Calculated properties

- Cr3 Mo1 Rh4 [I4/mmm, tetragonal]: r2SCAN EFG V$_{zz}$ (Rh) 2.48 ×10²¹ V/m², electric field gradient asymmetry η at the rhodium nucleus 0.14
- ordered Mg$_{0.5}$Zn$_{0.5}$Zr [Cm, monoclinic]: r2SCAN average QTAIM atomic volume of Mg 7.0 Å3, average QTAIM atomic volume of Zr 24.7 Å3, average QTAIM atomic volume of Zn 24.4 Å3